First-principles data

crystal & space group & functional & result \\
\hline
cubic ZrNaCs$_{2}$Br$_{6}$ & Fm-3m & r2SCAN+rVV10 & average QTAIM atomic volume of Cs 39.6 Å³; average QTAIM atomic volume of Na 8.9 Å³; average QTAIM atomic volume of Zr 14.8 Å³; average QTAIM atomic volume of Br 39.3 Å³ \\
cubic Pa$_{6}$CoCl$_{15}$ & Im-3m & r2SCAN+U+rVV10 & average QTAIM atomic volume of Co 22.5 Å³; average QTAIM atomic volume of Pa 21.5 Å³; average QTAIM atomic volume of Cl 32.8 Å³ \\
orthorhombic CoFe$_{3}$P$_{2}$ & Pmc2$_{1}$ & r2SCAN & average QTAIM atomic volume of Fe 9.7 Å³; average QTAIM atomic volume of Co 10.2 Å³; average QTAIM atomic volume of P 13.1 Å³ \\
Na4In3GaO8 & R-3m & r2SCAN & average QTAIM atomic volume of Na 7.9 Å³; average QTAIM atomic volume of In 11.7 Å³; average QTAIM atomic volume of Ga 7.7 Å³; average QTAIM atomic volume of O 14.4 Å³ \\
tetragonal YCa$_{4}$Se$_{5}$ & I4/m & r2SCAN+rVV10 & average QTAIM atomic volume of Ca 13.7 Å³; average QTAIM atomic volume of Y 16.1 Å³; average QTAIM atomic volume of Se 36.0 Å³ \\
C36 Zn$_{2}$Hf & P6$_{3}$/mmc & r2SCAN & average QTAIM atomic volume of Hf 16.9 Å³; average QTAIM atomic volume of Zn 15.7 Å³ \\
tetragonal Zn$_{2}$Pd$_{5}$Sc & I4/mmm & r2SCAN & average QTAIM atomic volume of Sc 10.1 Å³; average QTAIM atomic volume of Pd 17.4 Å³; average QTAIM atomic volume of Zn 11.0 Å³ \\
tetragonal Ru$_{4}$HoB$_{4}$ & I4$_{1}$/acd & r2SCAN & average QTAIM atomic volume of Ho 13.8 Å³; average QTAIM atomic volume of Ru 14.6 Å³; average QTAIM atomic volume of B 7.8 Å³ \\
triclinic C$_{15}$H$_{14}$CuIN$_{6}$O$_{2}$ & P-1 & r2SCAN+rVV10 & average QTAIM atomic volume of Cu 14.4 Å³; average QTAIM atomic volume of C 10.0 Å³; average QTAIM atomic volume of O 13.4 Å³; average QTAIM atomic volume of N 11.6 Å³; average QTAIM atomic volume of H 6.6 Å³; average QTAIM atomic volume of I 49.5 Å³ \\
triclinic C$_{12}$H$_{6}$N$_{4}$ & P-1 & r2SCAN+rVV10 & average QTAIM atomic volume of C 9.7 Å³; average QTAIM atomic volume of H 6.0 Å³; average QTAIM atomic volume of N 18.5 Å³ \\
orthorhombic RuMnCr$_{2}$ & Pmmm & r2SCAN & average QTAIM atomic volume of Cr 12.0 Å³; average QTAIM atomic volume of Mn 11.6 Å³; average QTAIM atomic volume of Ru 18.3 Å³ \\
CaYSn2 & Pmc21 & r2SCAN & average QTAIM atomic volume of Ca 15.3 Å³; average QTAIM atomic volume of Y 19.6 Å³; average QTAIM atomic volume of Sn 39.8 Å³ \\